DFT results

vacancy-ordered double perovskite cesium tin(IV) bromide | r²SCAN | E$_f$ -1.45 eV atom⁻¹
delafossite silver iron oxide in No. 166 | r2SCANh | E$_f$ -1.21 eV atom⁻¹
ZrNiSi$_2$ in No. 63 | r²SCAN | E$_f$ -0.77 eV atom⁻¹
ZrGa2-type TiAl$_2$ | r2SCAN+rVV10 | E$_f$ -0.47 eV atom⁻¹
gahnite (zinc aluminate) | r²SCAN | E$_f$ -2.91 eV atom⁻¹ [experiment: formation enthalpy = -493.6 kcal/mol (gahnite, 298 K)]
Co$_4$Ni$_{12}$Si$_{31}$ in No. 160, without spin polarization | r²SCAN | E$_f$ -0.38 eV atom⁻¹
BaCuAs$_2$O$_7$ in No. 14 | r²SCAN | E$_f$ -1.73 eV atom⁻¹
SrGa$_2$B$_2$O$_7$ in No. 63 | r²SCAN | E$_f$ -2.56 eV atom⁻¹
TiPd$_2$Cu in No. 139 | r²SCAN | E$_f$ -0.53 eV atom⁻¹
CuGa3As2Te2 in C2 | r2SCAN+rVV10 | E$_f$ -0.34 eV atom⁻¹
ZrSn2 in Fddd | r2SCAN+rVV10 | E$_f$ -0.49 eV atom⁻¹
Mn$_3$Fe$_2$Ge$_3$ in No. 193 | r²SCAN | E$_f$ -0.14 eV atom⁻¹
Ca$_2$PbSnTe$_4$ in No. 123 | r2SCAN+rVV10 | E$_f$ -1.15 eV atom⁻¹
TbZnGe in No. 194 | r2SCAN+rVV10 | E$_f$ -0.81 eV atom⁻¹
TiNb$_2$Mo in No. 71 | r²SCAN | E$_f$ -0.06 eV atom⁻¹
Si$_{64}$C in No. 35 | r²SCAN | E$_f$ 0.06 eV atom⁻¹
MgPd$_8$Zn$_2$ in No. 12 | r²SCAN | E$_f$ -0.42 eV atom⁻¹
double perovskite barium nickel tungstate | HSE06 | E$_f$ -2.51 eV atom⁻¹
Zr$_{48}$GeSi$_{15}$ in No. 1 | r²SCAN | E$_f$ -0.60 eV atom⁻¹
La$_3$Ir$_2$ in No. 148 | r²SCAN | E$_f$ -0.74 eV atom⁻¹
Ca$_4$Nb$_6$O$_{19}$ in No. 197 | r2SCAN+rVV10 | E$_f$ -3.08 eV atom⁻¹
Ca$_2$AuZn in No. 38 | r²SCAN | E$_f$ -0.57 eV atom⁻¹
Ba$_7$Zn$_8$Hf(CO$_3$)$_8$F$_{16}$ in No. 1 | r²SCAN | E$_f$ -2.49 eV atom⁻¹
Hf$_2$In$_2$AlC$_4$ in No. 194 | r²SCAN | E$_f$ -0.06 eV atom⁻¹